First-principles data

We ran PET-MAD (a learned potential) on a Σ13(320) grain boundary in copper with sulfur replacing the host atom at the compressed site and found that its mean segregation energy ΔE_seg per point defect is -0.27 eV, its grain boundary excess energy is 0.643 J m⁻² and its excess free volume is 0.831 angstrom.

When a (21-30) grain boundary in ruthenium with oxygen occupying interstitial position 2 is calculated with DFT-r2SCAN, the mean segregation energy ΔE_seg per point defect is -2.18 eV, the grain boundary excess energy is 0.729 J m⁻², the excess free volume is 0.423 angstrom and the grain boundary specific resistivity is 0.7788 fΩ m².